Simulation summary

r²SCAN gives BaSr(CO3)2 (C2/c) (at 300 K) a frequency at 50% cumulative lattice thermal conductivity for 100 nm grains of 47 cm⁻¹ and a frequency at 90% cumulative lattice thermal conductivity for 100 nm grains of 127 cm⁻¹. r²SCAN gives NASICON-type RbTi2(PO4)3 (at 600 K) a frequency at 50% cumulative lattice thermal conductivity for 100 nm grains of 164 cm⁻¹ and a frequency at 90% cumulative lattice thermal conductivity for 100 nm grains of 414 cm⁻¹. r²SCAN gives La2Hf2O5S2 (I4/mmm) (at 300 K) a frequency at 50% cumulative lattice thermal conductivity for 100 nm grains of 83 cm⁻¹ and a frequency at 90% cumulative lattice thermal conductivity for 100 nm grains of 297 cm⁻¹. r²SCAN+rVV10 gives BaCaAgBi (F-43m) (at 300 K) a frequency at 50% cumulative lattice thermal conductivity for 100 nm grains of 33 cm⁻¹ and a frequency at 90% cumulative lattice thermal conductivity for 100 nm grains of 103 cm⁻¹. r²SCAN gives MgHf2O5 (Cmcm) (at 600 K) a frequency at 50% cumulative lattice thermal conductivity for 100 nm grains of 73 cm⁻¹ and a frequency at 90% cumulative lattice thermal conductivity for 100 nm grains of 347 cm⁻¹. r²SCAN+rVV10 gives Cu2MoS4 (P-42m) (at 600 K) a frequency at 50% cumulative lattice thermal conductivity for 100 nm grains of 61 cm⁻¹ and a frequency at 90% cumulative lattice thermal conductivity for 100 nm grains of 130 cm⁻¹. r²SCAN+rVV10 gives KP (P2_12_12_1) (at 300 K) a frequency at 50% cumulative lattice thermal conductivity for 100 nm grains of 53 cm⁻¹ and a frequency at 90% cumulative lattice thermal conductivity for 100 nm grains of 170 cm⁻¹. r²SCAN gives Rb2Si4O9 (P6_3/m) (at 600 K) a frequency at 50% cumulative lattice thermal conductivity for 100 nm grains of 137 cm⁻¹ and a frequency at 90% cumulative lattice thermal conductivity for 100 nm grains of 488 cm⁻¹. r²SCAN predicts that BaSrTa2O7 (Immm) (at 600 K) has a frequency at 50% cumulative lattice thermal conductivity for 100 nm grains of 103 cm⁻¹ and a frequency at 90% cumulative lattice thermal conductivity for 100 nm grains of 360 cm⁻¹. r²SCAN+U gives ramsdellite MnO2 (at 300 K) a frequency at 50% cumulative lattice thermal conductivity for 100 nm grains of 173 cm⁻¹ and a frequency at 90% cumulative lattice thermal conductivity for 100 nm grains of 333 cm⁻¹. r²SCAN predicts that Hf2ZrPd4Sb4 (I-42m) (at 600 K) has a frequency at 50% cumulative lattice thermal conductivity for 100 nm grains of 51 cm⁻¹ and a frequency at 90% cumulative lattice thermal conductivity for 100 nm grains of 108 cm⁻¹. r²SCAN+rVV10 predicts that SnSe2 (R-3m) (at 300 K) has a frequency at 50% cumulative lattice thermal conductivity for 100 nm grains of 69 cm⁻¹ and a frequency at 90% cumulative lattice thermal conductivity for 100 nm grains of 137 cm⁻¹. r²SCAN+U gives MgFeSiO4 (Pnma) (at 300 K) a frequency at 50% cumulative lattice thermal conductivity for 100 nm grains of 107 cm⁻¹ and a frequency at 90% cumulative lattice thermal conductivity for 100 nm grains of 272 cm⁻¹. r²SCAN+rVV10 predicts that MgZnSnSe4 (I-4) (at 600 K) has a frequency at 50% cumulative lattice thermal conductivity for 100 nm grains of 40 cm⁻¹ and a frequency at 90% cumulative lattice thermal conductivity for 100 nm grains of 81 cm⁻¹. r²SCAN+rVV10 predicts that Sn2WO5 (P2_1/c) (at 300 K) has a frequency at 50% cumulative lattice thermal conductivity for 100 nm grains of 34 cm⁻¹ and a frequency at 90% cumulative lattice thermal conductivity for 100 nm grains of 267 cm⁻¹. r²SCAN+rVV10 gives Ba3Sr2CaTe6 (C2/m) (at 600 K) a frequency at 50% cumulative lattice thermal conductivity for 100 nm grains of 48 cm⁻¹ and a frequency at 90% cumulative lattice thermal conductivity for 100 nm grains of 86 cm⁻¹.